Simulation summary

1. oxygen vacancy with incorporated selenium near the interface between amorphous SiO2 and the amorphous InGaZnO4 beneath it, 0.8 Å from interface 1 on the amorphous InGaZnO4 side: HSE06 hybrid DFT (remark: one site in one model; a lower structure may be missing; includes a wider rearrangement of the stack; not checked against measurements) energy released on binding a free Se atom, with the Fermi level at the valence-band maximum of amorphous InGaZnO4 4.38 eV, binding energy Eb referenced to an isolated Se atom, positive for a bound state, for the Fermi level at the middle of the amorphous InGaZnO4 band gap 1.75 eV